{"formula": "inward diffusion of F at the Mo(111) surface", "case": "the most weakly bound atom of an adsorbed layer of 9.7 F atoms/nm² (5 per cell), with the others left on the surface, from its most stable site up to 2.15 Å deep to that 2.15 to 4.3 Å deep", "xc": "RPBE + harmonic transition-state theory on rescaled rev-vdW-DF2 geometries and vibrations", "remark": "not checked against measurements; metastable, as a structure with another adatom moved lies lower", "log₁₀(k/s⁻¹) at 200 °C": 9.0, "log₁₀(k/s⁻¹) at 300 °C": 9.7, "log₁₀(k/s⁻¹) at 400 °C": 10.2}
{"formula": "a-Si3N4 carrying 4.3 F and 4.3 NH per square nanometre", "case": "Cl atom (bonded to B; one of 3 alike) of intact adsorbed BCl3, coverage 0.86 per nm²", "xc": "PBEsol ΔSCF on r2SCAN+rVV10 geometries", "remark": "not checked against measurements; one small patch, and a learned potential made the glass; the surface is metastable, as it has a lower form", "Cl 2p3/2 binding energy shift relative to Cl bonded to B in gas-phase BCl3 [eV]": -3.22}
{"formula": "amorphous Ga2O3", "case": "O atom (neighbours Ga at 1.87 Å (which has 4 O), Ga at 1.90 Å (5 O), Ga at 1.96 Å (4 O); 2.37 Å from the defect) at interstitial H (charge -1; as H on metal; nearest metals Ga at 1.7 Å, Ga at 1.9 Å, Ga at 2.8 Å, Ga at 3.2 Å and Ga at 3.3 Å)", "xc": "HSE06 ΔSCF on r2SCAN geometries", "remark": "not checked against measurements; a learned potential made the glass; usually not the lowest form at this charge; without the cell's charged background, about 0.2 eV higher per unit of positive charge", "O 1s core-level binding energy shift relative to the O average in the defect-free film [eV]": -0.96}
{"formula": "HfSiO4", "sg": "I41/amd", "case": "Cu on Hf's site, charge -2, spin 1/2, about C2v symmetry, nucleus: O with 1 Si at 1.61 Å, 1 Cu at 2.11 Å and 1 Hf at 2.17 Å, 2.11 Å from the atom with the most spin, mean of 2 alike", "xc": "DD-PBE0 on HSE06 geometries", "remark": "the sign means little, as η is near 1", "¹⁷O NQCC [MHz]": 3.20}
{"formula": "cubic In2O3", "case": "silicon interstitial, charge +4", "xc": "DFT (r2SCAN)", "on-site spring constant k_min of silicon in the most compliant direction [eV/Å²]": 41.8, "on-site force constant of Si along the intermediate principal axis [eV/Å²]": 46.9, "largest eigenvalue of the on-site force-constant matrix of Si [eV/Å²]": 50.2}
{"formula": "cubic BN (F-43m) doped with O on 3.12% of the N sites (2.7×10²¹ cm⁻³)", "case": "periodic array of neutral dopants, at the undoped r2SCAN lattice, no spin-orbit coupling", "xc": "LAK on r2SCAN geometries", "remark": "not checked against measurements", "shift with doping of the lowest-lying state of the split conduction band minimum (CBM) [eV]": -0.693, "spectral weight of the lowest level of the split conduction band edge [%]": 31, "shift of the second-lowest split CBM level upon doping [eV]": 0.083, "Bloch spectral weight of the next-to-lowest level of the split CB edge [%]": 67}
{"formula": "amorphous InGaZnO4 of low density (5.53 g/cm³)", "case": "O vacancy with one H 2.3 Å away (charge 0; as H on metal; the missing O was bonded to 1 Ga and 2 Zn; the metals nearest to the vacant site are Ga at 1.6 Å, Zn at 2.0 Å, Zn at 2.7 Å, Ga at 3.0 Å and Ga at 3.7 Å)", "xc": "HSE06 on r2SCAN geometries", "remark": "not checked against measurements; a learned potential made the glass; the structure isn't a minimum in HSE06; it may ionize in a larger cell; this form is never the stable one in HSE06", "square root of the second central moment of the full EPR spectrum due to In, Ga and H hyperfine interactions [mT]": 100.6, "second-moment width √M_2 of the full In, Ga and H ESR hyperfine envelope omitting the nucleus with the largest share of M_2 [mT]": 6.5, "spin PR (fraction of the ~170-atom supercell)": 0.031}
{"formula": "amorphous phase of Zn2SiO4", "case": "reaction Zn-O + NH3 → Zn-NH2 + H-O of one molecule with one Zn-O bond, at one 2.01 Å bond picked for a low transition state and for a low product, with the attacked Zn bonded to 4 O, and the leaving O to 1 Si and 2 Zn at angles of 94° and 143° to the bond", "xc": "r2SCAN+rVV10", "remark": "a learned potential made the glass; leaves out any barrier to the bond's final parting", "computed zone-centre energy gap of the cell at the reaction's saddle point [eV]": 2.72}